Calculated properties

compound  space group  functional  static relative permittivity
KGaSe2  I4/mcm  DFT-PBEsol  9.5